DFT results

When sulfur on the nitrogen site in C3N [#65] (S doping level: 12.5%) is calculated with rVV10, the net spin moment of the cell is 0.944 μB and the largest spin moment on one atom is 0.353 μB.